Q: What does PBEsol give for brannerite-type ZnV2O6 (C2/m) (-3% biaxial strain in the (010) plane) (remark: doubtful)?
A: The mean electron mass is 2.75 electron masses.